DFT results

Calculations on a free-standing 1.16 nm thick (110) film of Al2Sc (Fd-3m) (9 atomic layers, both faces Al-terminated, 300 K, current along [1-10], by projection on atomic spheres) with DFT-r2SCAN yield a share of the ballistic conductance (layer 1 from the top, Al) of 4.2 %, a share of the ballistic conductance (layer 2 from the top, Al/Sc) of 22.1 %, a share of the ballistic conductance (layer 3 from the top, Al) of 1.8 %, a share of the ballistic conductance (layer 4 from the top, Al/Sc) of 21.4 % and a share of the ballistic conductance (layer 5 from the top, Al) of 0.9 %.
Calculations on a free-standing 0.62 nm thick (010) film of TiSi2 (Fddd) (with a the shortest axis and c the longest, 9 atomic layers, both faces Si-terminated and cut 0.72 Å above the next Ti layer, with 4.9 O atoms/nm² adsorbed in an ordered layer on the top face, 300 K, current along [100], by projection on atomic spheres) with DFT-r2SCAN (remark: very sensitive to the Fermi level) yield a share of the ballistic conductance (on the adsorbed O) of 1.6 %, a share of the ballistic conductance (layer 1 from the top, Si) of 1.0 %, a share of the ballistic conductance (layer 2 from the top, Ti) of 16.8 %, a share of the ballistic conductance (layer 3 from the top, Si) of 1.7 %, a share of the ballistic conductance (layer 4 from the top, Si) of 2.9 % and a share of the ballistic conductance (layer 5 from the top, Ti) of 17.9 %.
Calculations on a freestanding 1.75 nm thick membrane with (112) surface orientation, made of NbP (I41md, tetragonal) (16 atomic planes, asymmetric terminations, upper face ending in Nb, 300 K, conduction in the [1-10] direction, site-projected within atomic spheres) with DFT-r2SCAN (remark: magnetic here, unlike the bulk, perhaps spuriously; functionals differ widely on its moments) yield a share of the ballistic conductance (layer 1 from the top, Nb) of 25.3 %, a share of the ballistic conductance (layer 2 from the top, P) of 1.5 %, a share of the ballistic conductance (layer 3 from the top, Nb) of 11.2 %, a share of the ballistic conductance (layer 4 from the top, P) of 0.5 %, a share of the ballistic conductance (layer 5 from the top, Nb) of 7.7 % and a share of the ballistic conductance (layer 6 from the top, P) of 0.4 %.
With DFT-r2SCAN, we obtain for a free-standing 0.78 nm thick (10-11) film of NbSi2 (P6222) (20 atomic layers, both faces Si-terminated and cut 0.67 Å above the next Si layer, 300 K, current along [1-210], by projection on atomic spheres) (remark: partly reconstructed from the ideal cut) a share of the ballistic conductance (layer 19 from the top, Si) of 2.5 % and a share of the ballistic conductance (layer 20 from the top, Si) of 1.2 %.
Calculations on a free-standing 1.79 nm thick (001) film of PtSi (Pnma) (24 atomic layers, both faces Si-terminated and cut 0.66 Å above the next Pt layer, 300 K, current along [010], by projection on atomic spheres) with DFT-r2SCAN yield a share of the ballistic conductance (layer 7 from the top, Pt) of 5.8 %, a share of the ballistic conductance (layer 8 from the top, Si) of 1.8 %, a share of the ballistic conductance (layer 9 from the top, Si) of 1.6 %, a share of the ballistic conductance (layer 10 from the top, Pt) of 5.6 %, a share of the ballistic conductance (layer 11 from the top, Pt) of 5.7 % and a share of the ballistic conductance (layer 12 from the top, Si) of 1.6 %.
With DFT-r2SCAN, we obtain for a freestanding 1.68 nm thick membrane with (10-10) surface orientation, made of Pd2Si (P-62m, hexagonal) (21 atomic layers, Pd termination top and bottom, bulk-truncated d12(Pd–Si) = 0.34 Å, 300 K, I ∥ [0001], site-projected within atomic spheres) a share of the ballistic conductance (layer 1 from the top, Pd) of 5.9 %, a share of the ballistic conductance (layer 2 from the top, Si) of 2.4 %, a share of the ballistic conductance (layer 3 from the top, Pd) of 4.9 %, a share of the ballistic conductance (layer 4 from the top, Pd/Si) of 10.6 %, a share of the ballistic conductance (layer 5 from the top, Pd) of 4.3 % and a share of the ballistic conductance (layer 6 from the top, Si) of 1.8 %.
Calculations on a freestanding 1.13 nm thick membrane with (111) surface orientation, made of Pt (Fm-3m, cubic) (5-atomic-layer slab, ordered O adsorption on the top side at 7.5 × 10¹⁴ atoms/cm², conduction along [10-1] at 300 K, site-projected within atomic spheres) with DFT-PBEsol yield a share of the ballistic conductance (on the adsorbed O) of 1.3 %, a share of the ballistic conductance (layer 1 from the top) of 9.8 %, a share of the ballistic conductance (layer 2 from the top) of 19.4 %, a share of the ballistic conductance (layer 3 from the top) of 22.0 %, a share of the ballistic conductance (layer 4 from the top) of 25.4 % and a share of the ballistic conductance (layer 5 from the top) of 22.2 %.
Calculations on a freestanding 1.11 nm thick membrane with (001) surface orientation, made of NiSi (Pnma, orthorhombic) (16 atomic layers, Si termination top and bottom, bulk-truncated d12(Si–Ni) = 0.59 Å, ordered O adatoms (5.9 nm⁻²) on the top face only, 300 K, I ∥ [010], site-projected within atomic spheres) with DFT-r2SCAN yield a share of the ballistic conductance (on the adsorbed O) of 1.2 %, a share of the ballistic conductance (layer 1 from the top, Si) of 1.3 %, a share of the ballistic conductance (layer 2 from the top, Ni) of 7.6 %, a share of the ballistic conductance (layer 3 from the top, Ni) of 7.2 %, a share of the ballistic conductance (layer 4 from the top, Si) of 1.5 % and a share of the ballistic conductance (layer 5 from the top, Si) of 2.2 %.